Simulation summary

When an As-on-Se substitution (AsSe) (site 2 of 3) in ZrPt$_{2}$Se$_{6}$ [P$\bar{3}$m1] (1 in 24) is calculated with rev-vdW-DF2, the ΔE$_{sub}$ is 0.43 eV.
When a F-on-O substitution (FO) in sinoite (Si$_{2}$N$_{2}$O) (1 in 6) is calculated with SevenNet-l3i5 (machine-learned potential), the ΔE$_{sub}$ is 1.92 eV.
We ran DFT (LDA) on a Ni-on-Al substitution (NiAl) in Al$_{4}$As$_{3}$P [P$\bar{4}$3m] (1 in 16) (remark: doubtful: it includes the strain energy of another functional's geometry) and found that its ΔE$_{sub}$ is 2.69 eV.
We ran MACE-MPA-0 (machine-learned potential) on a Fe-on-Si substitution (FeSi) (site 2 of 2) in SnSi$_{5}$C$_{6}$ [P31m] (1 in 15) and found that its ΔE$_{sub}$ is 2.67 eV.
We ran PW91 on a F-on-O substitution (FO) (3-fold site) in MgZnGe$_{2}$O$_{6}$ [R3] (1 in 24) (remark: doubtful: it includes the strain energy of another functional's geometry) and found that its ΔE$_{sub}$ is 0.59 eV.
When a S-on-N substitution (SN) in In$_{4}$NPAs$_{2}$ [P1] (1 in 4) is calculated with DFT (PBE), the ΔE$_{sub}$ is -2.31 eV.
When a Cl-on-S substitution (ClS) (next to 3 In) in InGaSSe [P3m1] (1 in 8) is calculated with MACE-MPA-0+D3(BJ) (machine-learned potential), the ΔE$_{sub}$ is -0.34 eV.
When a Sn-on-In substitution (SnIn) (site 1 of 4) in In$_{2}$GaAlAs$_{2}$P$_{2}$ [P1] (1 in 8) is calculated with PET-MAD-S 1.6+D3(BJ) (machine-learned potential), the ΔE$_{sub}$ is 0.58 eV.
We ran DFT (r2SCAN) on an Al-on-Ge substitution (AlGe) (next to 4 Ge) in SiGe$_{7}$ [P$\bar{4}$3m] (1 in 56) (remark: doubtful: it includes the strain energy of another functional's geometry) and found that its ΔE$_{sub}$ is 0.08 eV.
We ran DFT (PBEsol) on a Bi-on-Ti substitution (BiTi) in Zr$_{2}$TiSiO$_{8}$ [I$\bar{4}$m2] (1 in 4) (remark: doubtful: it includes the strain energy of another functional's geometry) and found that its ΔE$_{sub}$ is 8.78 eV.
When Ge substituting for Si in Ni2SiO4 [Fd-3m] (1 in 4) is calculated with WC (remark: doubtful: it includes the strain energy of another functional's geometry), the ΔE$_{sub}$ is 3.23 eV.
We ran PBE+D3(BJ) on an I-on-Se substitution (ISe) (site 1 of 3) in Mo$_{2}$SSe$_{3}$ [P3m1] (1 in 12) and found that its ΔE$_{sub}$ is 1.38 eV.
When a Mn-on-Ti substitution (MnTi) in TiNbH$_{4}$ [R$\bar{3}$m] (1 in 4) is calculated with DFT (PBEsol), the ΔE$_{sub}$ is 1.71 eV.
When a Mg-on-Si substitution (MgSi) (next to 1 Ge and 3 Si) in GeSi$_{3}$ [P3m1] (1 in 27) is calculated with DFT (PBE) (remark: doubtful: it includes the strain energy of another functional's geometry), the ΔE$_{sub}$ is 1.73 eV.
When an In-on-Ge substitution (InGe) (site 3 of 4) in Ge$_{2}$SiN$_{4}$ [Pm] (1 in 12) is calculated with DFT (PBE), the ΔE$_{sub}$ is 2.73 eV.
When an In-on-Zn substitution (InZn) in CaZn$_{2}$Sb$_{2}$ [P$\bar{3}$m1] (1 in 12) is calculated with PET-OMat-S (machine-learned potential), the ΔE$_{sub}$ is 0.50 eV.